LiSc2RuO6 in P21/c
functional: r²SCAN
first-neighbor distance r(Ru–O): 1.93 Å
first-neighbor distance r(Li–O): 1.96 Å
first-neighbor distance r(Sc–O): 2.07 Å

KZnSbTe3 in P21/m
functional: r2SCAN+rVV10
cell volume per atom: 34.0 Å^3/atom

RbSn2(PO4)3 in R-3
functional: r²SCAN
energy above the convex hull: 0.0 meV atom⁻¹
E_coh: 5.15 eV per atom
mass per unit volume: 4.18 g/cm^3
formation energy with SOC: -2.285 eV per atom
experiment: density = 4.187 g/cm³ (NASICON type, single crystal, 298 K, X-ray density, single-crystal X-ray diffraction)

Sr2HfSe4 in Pbam
functional: r2SCAN+rVV10
K0: 51 GPa

RbBaPaSe4 in I4mm
functional: r2SCAN+rVV10
principal EFG component Vzz at the Rb site: -1.31 ×10²¹ V/m²
ηQ(Rb): 0.00
Rb quadrupolar coupling constant CQ (absolute value): 4.24 MHz
highest NQR transition frequency for Rb: 2.12 MHz
principal EFG component Vzz at the Ba site: -5.53 ×10²¹ V/m²
ηQ(Ba): 0.00

Ta2NbRh in P4/mmm
functional: r²SCAN
width of the photon-energy range with hyperbolic dispersion: 0.00 eV
average interband contribution to Im(ε) in the 800–2500 nm range: 58

MnFeCo6 in Amm2
functional: r²SCAN
K0: 191 GPa

LaNi2Ir in R3m
functional: r²SCAN
principal EFG component Vzz at the La site: -9.04 ×10²¹ V/m²
ηQ(La): 0.00
La quadrupolar coupling constant CQ (absolute value): 45.0 MHz
highest NQR transition frequency for La: 9.65 MHz

ordered Ga0.1875Al0.8125 in Amm2
functional: r²SCAN
stiffness matrix element C11: 122 GPa
stiffness matrix element C12: 71.3 GPa
stiffness matrix element C13: 71.6 GPa
stiffness matrix element C22: 115 GPa
stiffness matrix element C23: 67.3 GPa
stiffness matrix element C33: 114 GPa

Na2Tl3AgCl6 in C2/m
functional: r2SCAN+rVV10
first-neighbor distance r(Ag–Cl): 2.79 Å
first-neighbor distance r(Na–Cl): 2.80 Å
first-neighbor distance r(Tl–Cl): 3.15 Å

NaPaBr4 in C2/m
functional: HSE
computed minimum direct band gap: 1.10 eV

ScVF6 in Fm-3m
functional: r2SCAN+U
ΔHf: -3.73 eV per atom